First-principles data

r²SCAN + SOC predicts that Cs3Ca2CdF9 in P-3m1 has a valence-band spin splitting Δ_v of 0.00 meV, a spin-splitting parameter α of the valence band of 0.00 eV Å, a spin splitting Δ_CB of 0.00 meV and a conduction band spin splitting parameter α_c of 0.00 eV Å.

r²SCAN + SOC gives K₂Li₂TiSe₄ in I4̄2m a valence-band spin splitting Δ_v of 3 meV, a spin-splitting parameter α of the valence band of 0.08 eV Å and a spin splitting Δ_CB of 0.00 meV.

r²SCAN + SOC predicts that Pb(NH₃)₂Cl₂ in C2/m has a valence-band spin splitting Δ_v of 0.00 meV, a spin-splitting parameter α of the valence band of 0.00 eV Å, a spin splitting Δ_CB of 0.00 meV and a conduction band spin splitting parameter α_c of 0.00 eV Å.

r²SCAN + SOC gives K₄TlBr₅ in Immm a valence-band spin splitting Δ_v of 0.00 meV, a spin-splitting parameter α of the valence band of 0.00 eV Å, a spin splitting Δ_CB of 0.00 meV and a conduction band spin splitting parameter α_c of 0.00 eV Å.

r²SCAN + SOC predicts that Cs5P5Se12 in P-4 has a valence-band spin splitting Δ_v of 16 meV, a spin-splitting parameter α of the valence band of 0.21 eV Å and a spin splitting Δ_CB of 0.00 meV.

r²SCAN + SOC gives TiP2O7 in P21/c a valence-band spin splitting Δ_v of 0.00 meV, a spin-splitting parameter α of the valence band of 0.00 eV Å, a spin splitting Δ_CB of 0.00 meV and a conduction band spin splitting parameter α_c of 0.00 eV Å.

r²SCAN + SOC gives Bi3AsO7 in C2221 a valence-band spin splitting Δ_v of 2 meV, a spin splitting Δ_CB of 5 meV and a conduction band spin splitting parameter α_c of 0.20 eV Å.

r²SCAN + SOC gives Bi3O2Se3 in I4/mmm a valence-band spin splitting Δ_v of 0.00 meV, a spin-splitting parameter α of the valence band of 0.00 eV Å, a spin splitting Δ_CB of 0.00 meV and a conduction band spin splitting parameter α_c of 0.00 eV Å.